Simulation summary

According to DFT-r2SCAN, Ti5In2Al in I4/mmm has a maximum sphere-projected spin moment of 0.57 μB.
According to DFT-r2SCAN, La6IrPt3 in P2_1/c has a Fermi-level density of states g(EF) in the presence of SOC of 0.79 per eV per atom and an E_coh with spin-orbit coupling of 5.43 eV per atom.